Computed values

compound & symmetry & theory & volume [Å³ per atom] \\
\hline
Si5C3 & P-43m & PBE & 12.7 \\